Calculated properties

Q: What does r2SCAN with HSE06's shift give for amorphous Ge–Sb–Se–S (7 at.% Ge, 30 at.% Sb, 56 at.% Se and 7 at.% S) (remark: a learned potential made the glass)?
A: The n(1550 nm) is 3.075.